formula & case & functional & remark & result \\
\hline
amorphous InGaZnO4 (cooled at 270 K/ps) & Ga atom (bonded to 4 O; 3.36 Å from the defect) at an O vacancy (charge 0; the missing O was bonded to 2 In and 1 Ga; nearest metals In at 1.0 Å, In at 2.2 Å, Ga at 2.9 Å, Ga at 3.4 Å and Zn at 3.7 Å) & DFT (r2SCAN) & such values missed their lab check; a learned potential made the glass; the structure isn't a minimum in HSE06 & quadrupole coupling C_Q of ⁷¹Ga -7.9 MHz; field-gradient asymmetry η 0.80 \\
organosilicate glass (SiCOH) with two methyl groups to three Si (modelled as Si27C18O45H54) & reaction Si-CH3 + NH3 → Si-NH2 + CH4 of one molecule with one Si-CH3 bond, mean over 3 typical bonds & r²SCAN on r²SCAN+rVV10 geometries & barely checked against measurements; the glass is a bond-switching model; probably about 0.2 eV too low, to judge by coupled cluster on molecules & transition-state energy (relative to the free gas and the empty glass) 2.46 eV; activation barrier (from the molecule's lowest state beside the bond) 2.56 eV \\